Computed values

* MoSe2 (2H polytype, P63/mmc) containing 6.7×10²⁰ Sn atoms per cm³ on 4.17% of its Mo lattice sites, bulk layered crystal, periodic array of neutral dopants, at the undoped r2SCAN+rVV10 lattice, no spin-orbit coupling: r2SCAN on r2SCAN+rVV10 geometries (remark: not checked against measurements) energy of the conduction valley at 0.25 of the way from K to H relative to the band edge in the undoped host 0.179 eV, doping-induced change in the energy of the electron valley at 0.25 along the K→H line above the conduction band edge 0.056 eV, undoped-host depth of the valence-band extremum at K below the valence-band edge 0.323 eV